Sr3Cu2 in R-3, no. 148 by r²SCAN → C15 -0.3 GPa
Sr9In4 in I4/m, no. 87 by r²SCAN → C16 -1.6 GPa
La4YAg5 in P4/mmm, no. 123 by r²SCAN → C11 74.2 GPa, C12 46.1 GPa, C13 49.2 GPa, C33 81.1 GPa, C44 23.1 GPa, C66 25.5 GPa
V5S8 in P312, no. 149 by r2SCAN+rVV10 → C11 190 GPa, C12 34.9 GPa, C13 24.0 GPa, C33 98.4 GPa, C15 -3.0 GPa
C11H8FeN4O7 in P-1 by r2SCAN+rVV10 → C45 -0.6 GPa, C46 4.7 GPa, C56 -0.4 GPa
ZrTi2Ni2Pd2As4 in Pm by r²SCAN → C44 61.2 GPa, C55 57.1 GPa, C66 74.7 GPa, C15 3.6 GPa, C25 -0.7 GPa, C35 -6.9 GPa
Rb2Li2SiO4 in P-1 by r²SCAN → C24 -2.9 GPa, C25 -0.8 GPa, C26 -2.5 GPa, C34 3.0 GPa, C35 6.0 GPa, C36 -0.2 GPa
Y5AsS4 in Immm, no. 71 by r²SCAN → C11 160 GPa, C12 29.1 GPa, C13 93.9 GPa, C22 233 GPa, C23 27.5 GPa, C33 163 GPa
Sc3MnNi2 in P4/mmm, no. 123 by r²SCAN → C11 155 GPa, C12 62.5 GPa, C13 62.4 GPa, C33 122 GPa, C44 52.3 GPa, C66 52.4 GPa
KLi3PbO4 in P-1, no. 2 by r²SCAN → C11 139 GPa, C12 45.1 GPa, C13 43.3 GPa, C22 106 GPa, C23 43.9 GPa, C33 111 GPa
C8H20Cu3N2O14P4 in P-1, no. 2 by r2SCAN+rVV10 → C45 -3.0 GPa, C46 -10.2 GPa, C56 4.2 GPa
BaMn(BO3)2 in R-3 by r2SCAN+U → C11 268 GPa, C12 69.2 GPa, C13 85.0 GPa, C33 113 GPa, C44 33.4 GPa, C14 18.0 GPa